1. amorphous In-Ga oxide (In:Ga = 2:1), In atom (bonded to 5 O; to 6 O without the defect; 3.65 Å from the defect) at an O vacancy holding one H (charge +1; as H on metal; the missing O was bonded to 2 In and 1 Ga; nearest metals In at 2.0 Å, In at 2.1 Å, Ga at 2.8 Å, In at 3.1 Å and Ga at 3.2 Å): r²SCAN (remark: such values missed their lab check, which had only other elements; a learned potential made the glass; includes a lasting rearrangement of the glass) quadrupole coupling C_Q of ¹¹⁵In 256 MHz, field-gradient asymmetry η 0.27